Calculations on diffusion of the pair of substitutional Cu and a vacancy on Si sites along the (114)[1-10] symmetric tilt grain boundary in C11b MoSi2 with RPBE (remark: not checked against measurements) yield an E_segr vs the same defect in bulk MoSi2 (<0 = bound) of -3.37 eV.